Computed values

PBEsol + SOC predicts that stumpflite (PtSb) has a ρa(300 K) of 18 μΩ cm and a c-axis resistivity at room temperature of 24 μΩ cm. r2SCAN meta-GGA predicts that AlMo₂ScC₂ MAX phase has a ρa(300 K) of 77 μΩ cm and a c-axis resistivity at room temperature of 97 μΩ cm. r2SCAN meta-GGA predicts that SnIn₂Ni₃ in #191 has a ρa(300 K) of 19 μΩ cm and a c-axis resistivity at room temperature of 4.6 μΩ cm. PBEsol + SOC predicts that AlPtHf in #189 has a ρa(300 K) of 280 μΩ cm and a c-axis resistivity at room temperature of 42 μΩ cm. r2SCAN meta-GGA gives AlIrRhY₂ in #44 a ρa(300 K) of 21 μΩ cm, a ρ (I ∥ b) at room temperature of 67 μΩ cm and a c-axis resistivity at room temperature of 89 μΩ cm. PBEsol + SOC predicts that CrB-type AlHf has a ρa(300 K) of 16 μΩ cm, a ρ (I ∥ b) at room temperature of 50 μΩ cm and a c-axis resistivity at room temperature of 41 μΩ cm. r2SCAN meta-GGA gives Al₅Ru₆Nb in #71 a ρa(300 K) of 17 μΩ cm, a ρ (I ∥ b) at room temperature of 17 μΩ cm and a c-axis resistivity at room temperature of 28 μΩ cm. r2SCAN meta-GGA predicts that Al₃PtSc₃Ge₂ in #189 has a ρa(300 K) of 52 μΩ cm and a c-axis resistivity at room temperature of 85 μΩ cm. r2SCAN meta-GGA predicts that SnAu in #62 has a ρa(300 K) of 15 μΩ cm, a ρ (I ∥ b) at room temperature of 16 μΩ cm and a c-axis resistivity at room temperature of 15 μΩ cm. Measurements on SnAu (nickel arsenide structure, P63/mmc) find a resistivity of 10 μΩ cm (298 K, approximate). r2SCAN meta-GGA predicts that CuPdBa₂P₂ in #187 has a ρa(300 K) of 21 μΩ cm and a c-axis resistivity at room temperature of 12000 μΩ cm. r2SCAN meta-GGA gives Ga₃PdSr in #63 a ρa(300 K) of 21 μΩ cm, a ρ (I ∥ b) at room temperature of 27 μΩ cm and a c-axis resistivity at room temperature of 19 μΩ cm. PBEsol + SOC gives ZrGeSb in #129 a ρa(300 K) of 16 μΩ cm and a c-axis resistivity at room temperature of 66 μΩ cm.